Simulation summary

Task: estimate the DFT-HSE06 result for the (110) tetragonal Sc$_4$ZrRh$_5$ surface in P4/mmm (6.8 Å thick film).
Answer: calculated band gap 0.00 eV